- KInSe2 [I-42d], (110) surface: r2SCAN meta-GGA surface energy 0.3 J/m²
- La3RhSn [#62]: r2SCAN meta-GGA width of the hyperbolic range of photon energy 0.00 eV, chroma C* 4, lightness L* 76, redness a* 4, yellowness b* 3, least plasma energy over polarisations 1.16 eV